Crystal, Space group, System, Method, Remark, Result
beta-Si₃N₄, P6₃/m, "iron interstitial defect (Feᵢ), charge q = 0, 2S = 2, n_def = 1×10²⁰ cm⁻³, direction-averaged", HSE06 (partly with r2SCAN force constants) + T-matrix and Boltzmann transport, the same calculation in r2SCAN missed its lab check; leaves out scattering by the defect's spin or reorientation; may not be converged in the phonon mesh; this method makes the pure crystal's conductivity far too high; a defect's relative effect may be much too large, reduction of the lattice thermal conductivity at 300 K 41 %
3C-SiC, F4̄3m, "substitutional sodium on the carbon site (NaC), q = +2, spin 1/2, with off-center relaxation of Na, defects at 1×10²⁶ m⁻³, phonon-electron scattering omitted", PBEsol (partly with r2SCAN force constants) + T-matrix and Boltzmann transport, "the same calculation in r2SCAN missed its lab check on dopants that give free carriers; the defect's scattering is probably a little low; leaves out scattering by the defect's spin or reorientation; from a small supercell, whose images affect the defect strongly; rough, as an atom is too loosely held to be harmonic", reduction of the lattice thermal conductivity at 300 K 66 %; added thermal resistivity at 300 K 4.0 m K/kW
bixbyite In₂O₃, Ia3̄, "substitutional sodium on the indium site (NaIn), In site with C2 symmetry, charge state -2, free-carrier scattering neglected, defect concentration 1 × 10²⁰ cm⁻³", HSE06 (partly with r2SCAN force constants) + T-matrix and Boltzmann transport, the same calculation in r2SCAN missed its lab check on dopants that give free carriers; the defect's scattering is probably a little low; the change in the bonds probably reaches beyond the atoms calculated, reduction of the lattice thermal conductivity at 300 K 8.1 %; added thermal resistivity at 300 K 6.9 m K/kW
wurtzite AlN, -, "cobalt interstitial defect (Coᵢ), defect conc. 1E20/cm3, q = +1, 2 unpaired e⁻, directional avg., excl. free-carrier scattering", PBEsol (partly with r2SCAN force constants) + T-matrix and Boltzmann transport, the same calculation in r2SCAN missed its lab check on dopants that give free carriers; the defect's scattering is probably a little low; leaves out scattering by the defect's spin or reorientation, reduction of the lattice thermal conductivity at 300 K 56 %; added thermal resistivity at 300 K 4.0 m K/kW
periclase (MgO), -, "iron interstitial defect (Feᵢ), 1 × 10^20 defects per cm^3, each with charge +3 and 5 unpaired electrons, no phonon scattering by free carriers", r2SCAN + T-matrix and Boltzmann transport, this method missed its lab check on dopants that give free carriers; the defect's scattering is probably a little low; leaves out scattering by the defect's spin or reorientation, reduction of the lattice thermal conductivity at 300 K 45 %; added thermal resistivity at 300 K 15 m K/kW
zinc-blende GeSi, F-43m, "Au on Ge's site, ordered model, charge +1, no free-carrier scattering, 1e20 defects/cm³", HSE06 (partly with r2SCAN force constants) + T-matrix and Boltzmann transport, "the same calculation in r2SCAN missed its lab check on dopants that give free carriers; rough, as its electronic state depends on the k-points; the real, disordered material conducts heat much less well; rough, as an atom is too loosely held to be harmonic; the force constants are rough", reduction of the lattice thermal conductivity at 300 K 87 %; added thermal resistivity at 300 K 52 m K/kW
ZnInGaO4, R3m, "Ir on Zn's site, ordered model, charge +3, no free-carrier scattering, 1e20 defects/cm³, averaged over directions", HSE06 (partly with r2SCAN force constants) + T-matrix and Boltzmann transport, "the same calculation in r2SCAN missed its lab check on dopants that give free carriers; the defect's scattering is probably a little low; the real, disordered material conducts heat much less well; probably a little high, from the phonon mesh", reduction of the lattice thermal conductivity at 300 K 33 %; added thermal resistivity at 300 K 20 m K/kW
BN, F4̄3m, "magnesium interstitial defect (Mgᵢ), neutral point defects, number density 1·10²⁰ cm⁻³", HSE06 (partly with r2SCAN force constants) + T-matrix and Boltzmann transport, "the same calculation in r2SCAN missed its lab check; from a small supercell, whose images affect the defect strongly", reduction of the lattice thermal conductivity at 300 K 70 %; added thermal resistivity at 300 K 2.6 m K/kW